First-principles data

crystal	system	method	remark	defect relaxation volume in charge state -1 at E$_{F}$ = E$_{VBM}$ [Å3]	relaxation volume ΔV$_{rel}$ of the -1 charge state, Fermi energy at the conduction band edge [Å3]	gradient of formation energy against tensile biaxial strain, (001) plane, charge -1, p-type limit (E$_{F}$ at VBM) [meV/%]	strain derivative of the defect formation energy for uniaxial stress along [100] (tensile strain positive), charge state -1, E$_{F}$ at the VBM, minimum over defect orientations [meV/%]	maximum strain derivative of the defect formation energy over orientations, uniaxial tension along [100], charge state -1, Fermi level at the VBM [meV/%]
zircon-type ZrSiO$_{4}$	P on the Si site (P$_\text{Si}$), ground-state structure at each charge state q	DD-r2SCAN	not checked against measurements	5.0	0.7	-18	-13	-4